PBEsol on r2SCAN geometries gives rhodium impurity atoms dissolved in tetragonal Ru2Al3 in I4/mmm, no. 139 (rich limits set by the pure elements or spontaneous vacancies, ignoring other compounds) (remark: the same calculation in r2SCAN missed its lab check; this route is in doubt) an equilibrium activation energy of diffusion by Ru vacancies, from its most stable site (Ru-rich) of 5.57 eV, an equilibrium activation energy of diffusion by Al vacancies, from its most stable site (Ru-rich) of 4.17 eV, an equilibrium activation energy of diffusion by Ru vacancies, from its most stable site (Al-rich) of 3.89 eV and an equilibrium activation energy of diffusion by Al vacancies, from its most stable site (Al-rich) of 8.09 eV.